Q: What does DFT (LDA) give for Bi1 Br2 P2 V1 in Pm, #6?
A: The net spin moment is 0.00 μ_B/atom.

Task: estimate the DFT (LDA) result for a (110) film of Fe1 Sb1 Ti1 (approx. thickness 8 Å, Sc instead of the outermost Ti).
Answer: net spin moment 0.03 μ_B/atom

Q: What does DFT (LDA) give for Co2 Ru1 in P-3m1, #164?
A: The net spin moment is 0.84 μ_B/atom.

Q: What does r2SCAN+rVV10 give for the (001) surface of CrTe in Fm-3m (17.2 Å film)?
A: The net spin moment is 2.00 μ_B/atom.

Task: estimate the DFT (LDA) result for the (001) surface of B20 MnGe (film 7.1 angstroms in thickness).
Answer: net spin moment 1.06 μ_B/atom

Q: What does DFT-PBE give for a (111) film of Fe (about 8 Å thick, with Ru for the outermost Fe)?
A: The net spin moment is 0.62 μ_B/atom.

Task: estimate the DFT-PBEsol result for Fe1 Pb1 Pd1 Sn3 in C2, #5.
Answer: net spin moment 0.25 μ_B/atom

Q: What does DFT-PBE give for the (101) surface of As2 Ca1 Co2 in I4/mmm, #139 (film 11.2 angstroms in thickness)?
A: The net spin moment is 0.08 μ_B/atom.

Task: estimate the DFT-PBE result for a (0001) film of Co (approx. thickness 8 Å, Fe instead of the outermost Co).
Answer: net spin moment 2.03 μ_B/atom

Q: What does DFT-PBE give for a sheet of I6 Mn1 Ti1 in R3, #146 (1 monolayer)?
A: The net spin moment is 0.62 μ_B/atom.

Task: estimate the DFT-PBEsol result for Hf1 Nb1 O8 Ti2 in P422, #89.
Answer: net spin moment 0.08 μ_B/atom

Q: What does DFT-PBEsol give for Co2 Fe1 in P-6m2, #187?
A: The net spin moment is 1.46 μ_B/atom.